Task: estimate the r2SCAN result for SrTiF6 (R-3m).
Answer: calculated Eg (direct) 5.03 eV

Task: estimate the r2SCAN result for KPmF4 (P4/mmm).
Answer: mean atomic volume 16.1 Å^3/atom

Q: What does r2SCAN give for a tungsten triboride(10-11) slab (P-3m1)?
A: The work function Φ is 4.67 eV.

Task: estimate the r2SCAN result for the point defect B_{i} in ZrAl3-type MgPd3.
Answer: binding energy of an extra boron atom to the host lattice 1.67 eV, relaxation volume of one B interstitial 9.3 Å3 and B-induced change in net cell magnetic moment (one atom added) 0.00 μ_B